Computed values

1. BaF2(110) (Fm-3m)/CdZnTe2(100) (P-4m2) [zincblende (110)] heterostructure, lattice match 3: r2SCAN+rVV10 with HSE06 band edges valence offset (film less substrate) -4.34 eV, conduction offset (film less substrate) 2.97 eV
2. P63/mmc Ti(0001) on I-42d CuAlS2(101): r2SCAN+rVV10 (remark: this method failed a lab check: work of separation) work of separation 2.51 J/m²
3. P63/mmc BN(0001) on Pm-3m CsAu(110): r2SCAN+rVV10 with HSE06 band edges valence offset (film less substrate) -3.13 eV, conduction offset (film less substrate) 1.32 eV
4. Ti3AlC2(0001) (P63/mmc)/BAs(110) (F-43m) Schottky contact: r2SCAN+rVV10 with HSE06 band edges (remark: this method failed a lab check: a barrier's change between two metals on one substrate) electron barrier 1.18 eV, hole barrier 0.577 eV